| Compound | Symmetry | System | Method | Result |
|---|---|---|---|---|
| V2NiPt3Si6 | No. 42 | - | DFT-PBEsol | average volume per atom 15.3 Å³/atom |
| GdAl2Si2 | No. 164 | Y incorporated on the Gd sublattice, 1 in 6 | DFT-PBEsol | near-Fermi-level density of states (DOS, window half-width ≈ 0.4 eV) 0.638 states/eV per atom; electron spin polarization in an energy window around E_F -50.17 %; total magnetization of the cell 34.93 μB; largest on-site spin moment 6.963 μB |
| (11-20)-oriented Zn3S2Te surface | No. 156 | 4.0 Å film | DFT-HSE06 | E_vac − E_VBM 6.48 eV |
| MoPt3Pd3 | No. 176 | - | PET-OMAD-S (machine-learned potential) | lowest optical-branch frequency at the BZ center (negative for an imaginary mode) 82.39 1/cm |